Calculated properties

SnSi7C8 (R3m), +1% biaxial strain in the (0001) plane, other dimensions held by GGA-PBE → calculated min. direct gap 2.116 eV
4H-tin(IV) sulfide by PBE+D3(BJ) → calculated min. direct gap 1.429 eV [experiment: SnS2 (CdI2 type, P-3m1): smallest direct gap 2.88 eV (single crystal, forbidden direct transitions, optical absorption)]